DFT results

Task: estimate the DFT (PBEsol) result for H impurity in the Σ17 (410)/[001] symmetrical tilt grain boundary of fcc Cu (0.79 nm² per solute atom) (remark: the same calculation in r2SCAN missed its lab check).
Answer: segregation energy from an interstitial site in bulk Cu (negative if bound) (most stable site) -0.26 eV